In₅Ga₃TeSe₇ in #156, neutral V_Se (site 7 of 7), 48 atoms per supercell; r2SCAN+D3(BJ); average outward displacement of the defect's nearest neighbors -0.007 angstrom; largest displacement magnitude among host-lattice atoms 0.709 angstrom